Simulation summary

We ran HSE06 on MgZn2S2Se (P3m1, trigonal) and found that its theoretical lowest direct bandgap is 2.849 eV and its directionally averaged hole effective mass (harmonic mean) is 0.414 m_0.
We ran HISS on intermetallic Ni2Co3Pd (P-6m2, hexagonal) (-0.5% isotropic strain within the (11-20) plane) and found that its theoretical E_g is 0.00 eV.
When YZrPd2Sb2 (yttrium zirconium palladium antimonide) (P-3m1, trigonal) is calculated with r²SCAN (remark: without LO-TO splitting), the highest optical phonon frequency at Γ is 181 cm-1.
We ran HSE06 on W2C (Pnnm) and found that its V/N is 12.3 Å3/atom.
When intermetallic Ti2WIn (P4/mmm, tetragonal) (+1% axial strain in the [110] direction) is calculated with GGA-PBEsol (remark: without LO-TO splitting), the highest optical phonon frequency at Γ is 287 cm-1.
When NaLiBe2Sb2 (sodium lithium beryllium antimonide) (P-3m1, trigonal) (using the NaLiBe2As2 cell parameters) is calculated with GGA-PBEsol, the average nearest-neighbour interatomic distance is 2.496 Å and the ⟨d⟩ from the Sb site to its 3 NNs is 2.368 Å.
We ran HSE06+BSE on Mg5ZnO6 (magnesium zinc oxide) (P4/mmm, tetragonal) (at 6 GPa) and found that its refractive index at 589 nm including excitonic effects is 1.890.
We ran GGA-PBEsol on Y2Se3 (yttrium selenide) (P21/m, monoclinic) and found that its ⟨d⟩ from the Y site to its 6 NNs is 2.846 Å.